First-principles data

[DFT (PBEsol)] In7GaN8 (#156): lattice parameter a = 3.494 Å, unit-cell parameter c = 22.68 Å
[revPBE] TiO2(B) (C2/m), (100) surface, 17.3 Å film (remark: doubtful: it includes the strain energy of another functional's geometry): γ_surf = 0.59 J m-2; vs measured: TiO2 (rutile, P42/mnm): mean surface energy = 2.2 J/m² (surface enthalpy)
[rev-vdW-DF2] 2H-WSSe, free-standing 2D crystal, 3-layer stack (remark: doubtful): electron affinity (EA) = 3.56 eV
[DFT (PBE)] SiSe2 (I-42d), (110) surface, 10.0 Å film: ⟨dNN⟩ = 2.247 Å, geometric slab thickness excluding atomic radii = 10.45 Å, shortest interatomic distance = 2.094 Å
[DFT (r2SCAN)] chalcopyrite zinc tin antimonide(110) slab, film thickness 8.9 Å: VBM depth below vacuum = 4.71 eV
[PET-MAD-S 1.6 (machine-learned potential)] Hf3Ti2N5 (#12): lowest optical phonon frequency at Γ (imaginary shown as negative) = 100.2 cm^-1
[PBEsol+D3(BJ)] Na2H6SeSO10 (#1), K substitutional on Na (KNa) (site 1 of 2), site fraction 1/4: calculated largest energy gap near the Fermi level = 4.056 eV, calculated E_LUMO − E_HOMO = 4.056 eV
[DFT (PBE)] ilmenite nickel titanium trioxide(0001) slab (#148), film thickness 13.8 Å: VBM depth below vacuum = 6.87 eV